First-principles data

- orthorhombic SrIn5Ga2 (Immm): r2SCAN meta-GGA reflectance (450 nm) 77 %, reflectance (550 nm) 76 %, reflectance (633 nm) 74 %, reflectance (650 nm) 73 %